DFT results

At the r2SCAN level, PdF₃ (space group P4₂nm) shows a magnetization M of 0.00 μ_B/atom. In experiments on PdF3 (phase not stated), the saturation moment per atom is 0.225 μB (4.2 K). At the r2SCAN level, HoNi₂Si₂ (space group I4/mmm) (remark: 4f moments left out) shows a magnetization M of 0.00 μ_B/atom. According to r2SCAN+rVV10, Cs₂TlGaF₆ (space group Fm3̄m) has a magnetization M of 0.00 μ_B/atom. At the r2SCAN+U level, La₂NiRhO₆ (space group C2/m) (remark: the magnetic order is undecided) shows a magnetization M of 0.30 μ_B/atom. At the r2SCAN+U level, Fe(OH)F₂ (space group I4₁22) shows a magnetization M of 0.00 μ_B/atom. According to r2SCAN+rVV10, Cs₃KCl₄ (space group P4/mmm) has a magnetization M of 0.00 μ_B/atom. According to r2SCAN, AgF (space group F-43m) has a magnetization M of 0.00 μ_B/atom. According to r2SCAN+rVV10, BaH₃BO₄ (space group P1̄) has a magnetization M of 0.00 μ_B/atom. According to r2SCAN+U+rVV10, MnCl3 (space group C2/m) has a magnetization M of 0.00 μ_B/atom. According to r2SCAN, UMgPt₂ (space group Fm3̄m) has a magnetization M of 0.00 μ_B/atom. According to PBE, AgNiF₆ (space group P1̄) has a magnetization M of 0.12 μ_B/atom. At the HSE06 level, Ca₂CoFeO₆ (space group P1̄) shows a magnetization M of 0.70 μ_B/atom. According to r2SCAN, Si₂AsPH₂ (space group P2₁) has a magnetization M of 0.00 μ_B/atom. At the r2SCAN level, SmZn₃N₃ (space group P3m1) (remark: 4f moments left out) shows a magnetization M of 0.00 μ_B/atom. According to r2SCAN, Mg7Au (space group Im-3m) has a magnetization M of 0.00 μ_B/atom. According to r2SCAN, RbFeBrCl2 (space group Ibam) has a magnetization M of 0.00 μ_B/atom.